Relaxed structures from a DFT study of the reaction O-H* + InMe3 → O-InMe2* + CH4 (first ligand exchange) on hydroxylated α-Al2O3(0001), with 5.1 terminal OH and 5.1 bridging OH per nm²

They can include metastable forms, forms that only their symmetry keeps from distorting, and reference structures, such as a clean host or a free molecule. Many lattices were held, and may come from another functional. Learned potentials proposed many of the starting structures, and made any amorphous part.

A slab (56 Al, 2 C, 33 H, 1 In and 98 O atoms), relaxed in r2SCAN+rVV10 with the first 56 atoms held:
190
Lattice="12.5758 0 0 -6.2879 10.891 0 0 0 27.5" pbc="T T F"
H 12.078 0.426 6
H 7.579 1.984 6.002
H 3.086 3.545 6.004
H -1.402 5.098 6.001
H 6.686 6.653 6.001
H 2.189 8.203 6
H -2.3 9.76 6
O 7.993 1.371 6.608
O 3.509 2.935 6.607
O -0.982 4.489 6.608
O 7.103 6.043 6.608
O 2.608 7.594 6.608
O -1.886 9.149 6.608
O 6.199 10.703 6.608
H 1.772 1.181 8.071
H 9.855 2.739 8.071
H 5.36 4.297 8.069
H 0.868 5.855 8.068
H -3.622 7.409 8.069
H 4.464 8.963 8.069
H -0.028 10.52 8.068
Al 7.934 1.521 8.303
Al 3.443 3.078 8.303
Al -1.048 4.633 8.303
Al 7.036 6.189 8.303
Al 2.545 7.744 8.303
Al -1.947 9.3 8.302
Al 6.138 10.855 8.303
O 1.209 1.086 8.858
O 9.293 2.642 8.858
O 4.803 4.198 8.859
O 0.311 5.755 8.858
O -4.18 7.31 8.858
O 3.904 8.866 8.857
O -0.588 10.422 8.857
O 10.981 0.625 9.012
O 3.784 1.529 9.037
O 6.489 2.181 9.012
O -0.707 3.085 9.038
O 1.997 3.737 9.011
O 7.378 4.64 9.038
O -2.493 5.293 9.012
O 2.887 6.196 9.038
O 5.591 6.848 9.012
O -1.605 7.752 9.038
O 1.1 8.405 9.012
O 6.479 9.307 9.038
O -3.392 9.96 9.012
O 1.988 10.864 9.038
Al 5.336 1.127 9.858
Al 0.844 2.683 9.858
Al 8.929 4.239 9.858
Al 4.438 5.794 9.858
Al -0.054 7.351 9.858
Al -4.545 8.906 9.858
Al 3.539 10.462 9.858
Al 2.733 0.521 10.201
Al 10.812 2.078 10.198
Al 6.324 3.632 10.204
Al 1.834 5.187 10.2
Al -2.66 6.744 10.203
Al 5.429 8.296 10.201
Al 0.934 9.858 10.197
O 4.302 0.08 11.102
O 6.741 0.544 11.12
O 9.605 0.96 11.13
O -0.187 1.638 11.094
O 2.254 2.107 11.127
O 5.111 2.519 11.135
O 7.895 3.196 11.098
O 10.337 3.666 11.121
O 0.622 4.077 11.139
O 3.407 4.747 11.1
O 5.846 5.215 11.13
O 8.708 5.635 11.144
O -1.089 6.306 11.102
O 1.351 6.77 11.123
O 4.221 7.186 11.136
O 7.005 7.857 11.104
O -3.133 8.33 11.138
O -0.275 8.742 11.142
O 2.507 9.413 11.089
O 4.949 9.882 11.12
O -4.76 10.3 11.14
Al 12.559 0.004 11.94
Al 2.681 7.782 11.938
Al 8.063 1.559 11.959
Al 3.583 3.119 11.955
Al -0.922 4.673 11.952
Al 7.17 6.22 11.97
Al -1.807 9.342 11.965
Al 0.909 2.592 12.447
Al 3.601 10.375 12.444
Al 5.404 1.037 12.455
Al 8.983 4.14 12.46
Al 4.515 5.684 12.467
Al 0.007 7.256 12.456
Al -4.467 8.807 12.461
O 8.361 0.076 13.265
O 11.223 0.483 13.273
O 1.084 0.962 13.307
O 3.862 1.631 13.278
O 6.709 2.03 13.271
O 9.191 2.495 13.268
O -0.628 3.186 13.271
O 2.231 3.601 13.282
O 4.693 4.067 13.343
O 7.457 4.764 13.29
O -2.267 5.153 13.297
O 0.177 5.622 13.315
O 2.964 6.296 13.262
O 5.832 6.717 13.288
O -1.526 7.856 13.288
O 1.337 8.267 13.276
O 3.776 8.743 13.295
O 6.57 9.412 13.263
O -3.148 9.832 13.309
O -0.716 10.291 13.321
O 8.277 7.185 13.35
Al 2.651 0.536 14.198
Al 10.735 2.066 14.193
Al 1.75 5.185 14.203
Al -2.732 6.735 14.236
Al 5.349 8.303 14.178
Al 0.869 9.856 14.196
Al 6.301 3.605 14.331
Al 3.635 3.037 14.541
Al -0.865 4.572 14.547
Al 2.738 7.694 14.522
Al -6.228 10.805 14.529
Al 8.123 1.512 14.555
Al 7.234 6.136 14.578
Al -1.734 9.262 14.572
O 4.294 7.318 15.343
O 7.004 0.383 15.387
O 9.69 1.061 15.375
O 2.479 1.976 15.403
O 5.131 2.646 15.43
O 7.698 3.029 15.426
O -2.014 3.52 15.41
O 0.689 4.18 15.386
O 1.592 6.64 15.393
O -2.886 8.198 15.429
O -0.182 8.836 15.383
O 5.204 9.747 15.381
O -4.671 10.416 15.375
O -0.323 1.502 15.521
O 3.244 4.635 15.521
O 6.062 5.131 15.467
O 8.783 5.704 15.453
O -1.225 6.172 15.542
O 2.383 9.281 15.527
O 6.883 7.75 15.563
O -2.036 10.868 15.649
Al 8.989 4.031 16
Al 5.633 1.145 16.097
Al 1.021 2.62 16.094
Al 4.574 5.774 16.091
Al 0.141 7.281 16.1
Al -4.339 8.868 16.108
Al 3.744 10.39 16.063
H 11.687 1.399 16.305
H 2.68 4.571 16.312
H -1.819 6.055 16.301
H 6.27 7.685 16.314
H 1.815 9.174 16.308
H -2.689 10.806 16.366
O 4.218 5.999 17.747
O 5.918 1.281 17.848
O 0.863 2.69 17.799
O 9.025 3.712 17.772
O 0.065 7.376 17.809
O -4.386 9.039 17.813
O 3.739 10.439 17.776
H 9.888 3.373 18.041
H 6.143 0.433 18.252
H 0.599 6.792 18.35
H 4.205 9.758 18.267
H 1.208 2.002 18.368
H -3.914 8.441 18.393
H 4.574 5.498 18.477
H 6.432 5.151 18.609
In 7.415 2.671 18.974
H 8.959 0.474 19.332
C 6.331 4.446 19.433
H 5.285 4.215 19.64
C 8.397 1.097 20.027
H 6.774 4.891 20.327
H 7.653 0.497 20.557
H 9.077 1.532 20.765
